1. hexagonal Ca$_{2}$F$_{3}$PSn (#186): r2SCAN formation energy -2.92 eV per atom
2. MnCoYF7 (P2_1/c): r²SCAN+U mean atomic volume 12.4 Å³ per atom
3. hexagonal ordered CrSe$_{0.5}$S$_{0.5}$ (#187): r2SCAN compression modulus 84 GPa
4. tetragonal NiO$_{3}$Pd$_{2}$ (#131): r²SCAN+U (remark: the magnetic order is undecided) largest atomic magnetic moment 1.59 μ_B, magnetisation μ$_{0M}$ 0.10 T, absolute spin polarisation at the Fermi level 53 %, energy by which FM order is favored over the best competing order -17 meV per magnetic atom
5. tetragonal Al$_{6}$CuFe$_{2}$Pd$_{3}$(110) slab (#123): r2SCAN surface formation energy 1.57 J/m^2
6. triclinic GeLaNbSe$_{5}$ (#2): r²SCAN+rVV10 (remark: the magnetic order is undecided) magnetic moment 0.11 Bohr magnetons per atom
7. Cu3In (Pm-3m): r2SCAN calculated VBM–CBM gap 0.00 eV
8. monoclinic Al$_{3}$Ca$_{2}$Mn (#5): r2SCAN compression modulus 56 GPa
9. rhombohedral CdHgSeTe (#160): r²SCAN+rVV10 magnetic moment 0.00 Bohr magnetons per atom
10. orthorhombic Cu$_{3}$O$_{3}$Sr (#65): r2SCAN largest atomic magnetic moment 0.51 μ_B, magnetisation μ$_{0M}$ 0.00 T, absolute spin polarisation at the Fermi level 0.00 %, energy by which FM order is favored over the best competing order -93 meV per magnetic atom
11. triclinic BaOTi (#2): r2SCAN formation energy -1.85 eV per atom
12. hexagonal AuHoPt(10$\bar{1}$0) slab (#189): r2SCAN surface formation energy 1.36 J/m^2
13. rhombohedral Fe$_{2}$MoRu$_{3}$ (#166): r2SCAN magnetic moment 0.46 Bohr magnetons per atom
14. monoclinic FeInO$_{4}$Zn (#12): r²SCAN+U magnetic moment 0.00 Bohr magnetons per atom
15. rhombohedral Bi$_{4}$Fe$_{2}$O$_{9}$ (#146): HSE06 calculated direct gap E$_{g}$^dir 3.03 eV
16. tetragonal InMnTi$_{2}$ (#123): r2SCAN mass density 6.89 g/cc, decomposition energy ΔE$_{d}$ (compound minus competing phases) 74 meV atom⁻¹, atomisation energy per atom 3.94 eV per atom, electronic density of states at the Fermi level N(E$_{F}$) 0.35 per eV per atom